DFT results

With r²SCAN, we obtain for DB_Ge (Ge2O back-bond configuration) with added F near the GeO2/Ge(001) interface (at a depth of 0.8 Å in the Ge from interface 1) (remark: one site in one model; the site was built around H, so may be tight; a lower structure may be missing; not checked against measurements) a binding energy (positive if bound) relative to interstitial F 7.5 Å into the Ge (Fermi level at the VBM of Ge) of 1.98 eV, a binding energy (positive if bound) relative to interstitial F 7.5 Å into the Ge (Fermi level at mid-gap of Ge) of 1.77 eV and a binding energy (positive if bound) relative to interstitial F 7.5 Å into the Ge (Fermi level at the CBM of Ge) of 1.50 eV.